Within DFT (PBEsol), a $\mathrm{Mn_{Ni}}$ center (site 3 of 3) in La$_{2}$Ni$_{3}$P$_{4}$ (space group P$\bar{4}$m2, tetragonal) (1 in 12) is found to have a substitutional energy of 1.11 eV.